formula & space group & functional & shear modulus [GPa] & Young's modulus [GPa] & Poisson ratio & density [g/cm³] & hydrostatic bulk modulus [GPa] & universal anisotropy index \\
\hline
Rh$_3$Ru$_3$Ta$_2$ & Pmmm & r²SCAN & 149 & 382 & 0.28 & 14 & 292 & 0.87 \\
Ag$_2$F$_7$Sn & C2/c & r²SCAN & 23.7 & 61.0 & 0.29 & 5.76 & 39.5 & 1.7 \\